Simulation summary

Calculations on Al₂AuCa (Cmcm) with r2SCAN+SOC (remark: doubtful: it includes the strain energy of another functional's geometry) yield a formation energy per atom of -0.7 eV atom⁻¹.
With PBE0-1/3, we obtain for VPO₄F (P-1) a calculated highest occupied to lowest unoccupied eigenvalue gap of 4.670 eV and a largest atomic spin magnetic moment of 0.871 μB.
With WC, we obtain for Cl_{C} in aluminum tetraoxycarbide (Cmc2₁) (substituted fraction x = 1/4) a net spin magnetization integrated over the cell of 1 μB and a largest atomic spin magnetic moment of 0.252 μB.
Calculations on SnGe₂N₄ (I-42d) with HSE06 yield a calculated largest gap near E_F of 2.509 eV and a calculated highest occupied to lowest unoccupied eigenvalue gap of 2.509 eV.
With mBEEF, we obtain for PtZr₂Mg (P4mm) a density of states N(E) averaged over approximately E_F ± 0.2 eV of 0.494 states/eV per atom and an average Fermi velocity of 5.056 10⁵ m/s.
Calculations on Ta_{Ti} in RhTi₂ (I4/mmm) (substituted fraction x = 1/18) with HSEsol yield a density of states N(E) averaged over approximately E_F ± 0.4 eV of 0.328 states/eV per atom.
With HSE06, we obtain for a Zn₂CdRb₂S₄(010) slab (C2/m) (5.8 Å thick film) an E_vac − E_CBM of 2.8 eV.
Calculations on Co_{Au} in β-AuTi₃ (12.5% Co-doped) with PBEsol yield a density of states N(E) averaged over approximately E_F ± 0.4 eV of 1.130 states/eV per atom.
With r2SCAN, we obtain for V_{Mn}[0] (site 1 of 2) in Pd₁₂Mn₃Sb (P4/mmm) (32-atom supercell) a density of states N(E) averaged over approximately E_F ± 0.4 eV of 0.710 states/eV per atom, a spin polarisation in the vicinity of the Fermi level of -10.63 %, a net spin magnetization integrated over the cell of 26.06 μB and a largest atomic spin magnetic moment of 4.316 μB.
With r2SCAN, we obtain for MgLaAu2Zn2 (P-3m1) a cell length a of 4.488 Å, a cell parameter along the c axis of 7.035 Å, a mass per unit volume of 9.309 g/cc, an average nearest-neighbor distance of 2.765 Å and a minimum interatomic distance of 2.595 Å.
Calculations on a scandium niobate(010) slab (C2/c) (10.5 Å thick film) with HSE06 yield an average nearest-neighbor distance of 1.909 Å, a vertical distance between the film's topmost and bottommost nuclei of 9.953 Å and a minimum interatomic distance of 1.840 Å.
With PBEsol, we obtain for CdMg₂Te₃ (Cc) a calculated direct gap E_g,dir of 1.761 eV.